DFT (r2SCAN) predicts that hexagonal ordered Ti<sub>3</sub>In<sub>0.5</sub>Ga<sub>0.5</sub> (#187) has a reflectivity (450 nm) of 52 %, a reflectivity (550 nm) of 53 %, a reflectivity (633 nm) of 56 % and a reflectivity (650 nm) of 55 %. r2SCAN+rVV10 shifted to the HSE06 gap predicts that tetragonal CdCuAgSiTe<sub>4</sub> (#82) has a n(E ⊥ c) at 589 nm of 3.63 and a refractive index for 589 nm light polarised parallel to the c-axis of 3.77. r2SCAN+U gives cubic Np<sub>3</sub>SrRb<sub>4</sub>O<sub>12</sub> (#229) a Rb-site V<sub>zz</sub> of 3.92 ×10²¹ V/m², a Rb quadrupolar asymmetry parameter η<sub>Q</sub> of 0.00, a magnitude of the Rb quadrupole coupling constant of 12.6 MHz, a highest Rb NQR frequency of 6.32 MHz and a Sr-site V<sub>zz</sub> of 0.00 ×10²¹ V/m². DFT (r2SCAN) gives trigonal PuCrTlO<sub>6</sub> (#163) an unsigned on-site spin magnetic moment (Cr, w/ SOC) of 2.14 Bohr magnetons, an unsigned on-site spin magnetic moment (Pu, w/ SOC) of 2.23 Bohr magnetons and a net spin magnetic moment including spin–orbit interaction of 4.83 μB per formula unit. DFT (r2SCAN) predicts that Sc3Pd4Al (I4/mmm) has a density of states at the Fermi level of 0.53 per eV per atom. r2SCAN+rVV10 predicts that monoclinic CaSb<sub>3</sub> (#12) has a Sb–Sb nearest-neighbor distance of 2.85 angstrom and a nearest-neighbour Ca–Sb distance of 3.26 angstrom. r2SCAN+rVV10 gives orthorhombic Bi<sub>2</sub>SnIn<sub>5</sub> (#55) a reflectivity (450 nm) of 82 %, a reflectivity (550 nm) of 80 %, a reflectivity (633 nm) of 81 % and a reflectivity (650 nm) of 82 %. r2SCAN+rVV10 shifted to the HSE06 gap predicts that triclinic C<sub>34</sub>H<sub>30</sub>N<sub>4</sub>O<sub>12</sub> (#2) has a refractive index n at 20° from [100] (λ = 589 nm) of 1.60, a refractive index (589 nm, 47° from c) of 2.03 and a refractive index at 589 nm in a direction 38° from the b axis of 2.37. DFT (r2SCAN) predicts that tetragonal PtCoBa<sub>2</sub>N (#123) has a N_5d(E<sub>F</sub>) of Ba in states/(eV·Ba atom) of 0.10, a N_3d(E<sub>F</sub>) of Co in states/(eV·Co atom) of 0.28, a N_5d(E<sub>F</sub>) of Pt in states/(eV·Pt atom) of 0.30 and a N_2p(E<sub>F</sub>) of N in states/(eV·N atom) of 0.002. r2SCAN+rVV10 gives trigonal ReWAlO<sub>8</sub> (#156) a m<sub>h</sub>* (ab plane) of 4.7 m_e and an effective hole mass along the crystallographic c axis of 6.2 m_e. r2SCAN+U gives cubic Ni<sub>2</sub>RbF<sub>6</sub> (#227) a ħω_p of 1.66 eV, a Fermi-surface rms average of v<sub>F</sub> of 2.96 ×10⁵ m/s, a figure of merit ρ<sub>0λ</sub> of 58.7 ×10⁻¹⁶ Ω m² and a degree of spin polarization of the current of 100 %. DFT (r2SCAN) predicts that orthorhombic NpTm<sub>2</sub>N<sub>4</sub> (#55) has an effective mass of electrons along the crystallographic c axis of 0.88 m_e, an electron effective mass along a of 0.92 m_e and a conduction-band effective mass along b of 9.9 m_e. r2SCAN+rVV10 predicts that monoclinic UBa<sub>2</sub>Rb<sub>3</sub>Se<sub>6</sub> (#12) has an unsigned on-site spin magnetic moment (U, w/ SOC) of 1.22 Bohr magnetons. DFT (r2SCAN) predicts that monoclinic Nb<sub>8</sub>Hf (#12) has an imaginary part of the interband dielectric function at 0.5 eV of 145, an imaginary part of the interband dielectric function at 0.75 eV of 61, an imaginary part of the interband dielectric function at 1 eV of 29, an imaginary part of the interband dielectric function at 1.25 eV of 20, an imaginary part of the interband dielectric function at 1.5 eV of 18 and an imaginary part of the interband dielectric function at 2 eV of 15. r2SCAN+U gives monoclinic KFe<sub>2</sub>HSe<sub>4</sub>O<sub>12</sub> (#3) an effective density of states for holes at room temperature of 2.7e+20 cm⁻³, an E(VB) − E(VB−1) in the spin channel of the valence-band maximum of 0.05 eV and an energy separation between the spin-up and spin-down valence-band maxima of 0.12 eV. DFT (r2SCAN) predicts that orthorhombic Ga<sub>5</sub>Cu<sub>3</sub>Sc<sub>2</sub> (#36) has an average net Bader charge per Sc atom of 1.54 e, an average net Bader charge per Cu atom of -0.69 e and an average net Bader charge per Ga atom of -0.20 e. r2SCAN+rVV10 gives Cs3Ag3Ta2S8 (C2) a Bader volume averaged over Cs sites of 38.4 Å³, a Bader volume averaged over Ag sites of 22.3 Å³, a Bader volume averaged over Ta sites of 13.8 Å³ and a Bader volume averaged over S sites of 32.5 Å³. r2SCAN+rVV10 gives orthorhombic PdRb<sub>2</sub>I<sub>2</sub>Cl<sub>2</sub> (#25) a m<sub>e</sub>* of 0.80 m_e. r2SCAN+U predicts that orthorhombic NiMg<sub>14</sub>CuO<sub>16</sub> (#47) has a heat of formation of -2.78 eV/atom. DFT (r2SCAN) predicts that tetragonal Ga<sub>2</sub>Nb<sub>2</sub>Sc (#127) has a bulk modulus B<sub>0</sub> of 140 GPa. DFT (r2SCAN) predicts that tetragonal MnWNbTa (#99) has an absorption cross section per unit volume of a small sphere in water from 400 to 700 nm of 10 μm²/μm³ and an absorption cross section per unit volume of a small sphere in water from 700 to 1350 nm of 4.3 μm²/μm³. r2SCAN+U predicts that Na3TiV3O8 (C2/m) has a saturation magnetization of 0.14 T. DFT (r2SCAN) predicts that tetragonal Pt<sub>9</sub>HfSc<sub>2</sub> (#123) has a ħω_p of 4.09 eV, a Fermi-surface rms average of v<sub>F</sub> of 4.35 ×10⁵ m/s, a figure of merit ρ<sub>0λ</sub> of 15.0 ×10⁻¹⁶ Ω m², a plasma frequency along the direction where it is lowest of 4.06 eV, an ω<sub>p</sub>,max of 4.11 eV and a product of resistivity and electron mean free path along the most favourable axis of 14.6 ×10⁻¹⁶ Ω m². DFT (r2SCAN) gives monoclinic Pt<sub>6</sub>La<sub>2</sub>Si (#12) a number of electrons in occupied 3p states per Si atom of 2.7 and a Si 3p-band center vs. E<sub>F</sub> (occupied states) of -4.68 eV. DFT (r2SCAN) predicts that monoclinic CrSc<sub>2</sub>Tl<sub>3</sub>S<sub>6</sub> (#12) has an unsigned on-site spin magnetic moment (Cr, w/ SOC) of 2.80 Bohr magnetons. r2SCAN+rVV10 predicts that Ge2IrTe2Se2 (C2/m) has a reflectivity (450 nm) of 39 %, a reflectivity (550 nm) of 44 %, a reflectivity (633 nm) of 38 % and a reflectivity (650 nm) of 37 %. r2SCAN+U gives rhombohedral NpCrF<sub>6</sub> (#148) a saturation magnetization of 0.68 T. hybrid DFT (HSE06) predicts that orthorhombic YRbF<sub>4</sub> (#63) has a calculated E<sub>g</sub> (direct) of 8.32 eV and a calculated band gap with SOC of 8.32 eV. DFT (r2SCAN) gives orthorhombic AlY<sub>5</sub> (#65) an Al-site V<sub>zz</sub> of -0.58 ×10²¹ V/m², an Al quadrupolar asymmetry parameter η<sub>Q</sub> of 0.35, a magnitude of the Al quadrupole coupling constant of 2.04 MHz and a highest Al NQR frequency of 0.599 MHz. r2SCAN+SOC predicts that RbVOBr4 (C2) has a magnitude of the valence-band spin splitting of 16 meV and a SOC-induced conduction-band spin splitting of 3 meV. DFT (r2SCAN) predicts that triclinic MoLi<sub>4</sub>O<sub>5</sub> (#2) has a bulk modulus B<sub>0</sub> of 87 GPa. DFT (r2SCAN) predicts that rhombohedral Rh<sub>5</sub>Sr<sub>6</sub>O<sub>15</sub> (#155) has a Bader volume averaged over Sr sites of 16.5 Å³, a Bader volume averaged over Rh sites of 11.4 Å³ and a Bader volume averaged over O sites of 13.1 Å³.